DFT results

| crystal | space group | functional | electrons per atom (filled shells, As 4s) | band centre from the Fermi level (filled shells, As 4s) [eV] | electrons per atom (filled shells, As 4p) | band centre from the Fermi level (filled shells, As 4p) [eV] |
|---|---|---|---|---|---|---|
| Zr3NiPd3As4 | Pm | r2SCAN | 1.5 | -12.02 | 3.7 | -4.09 |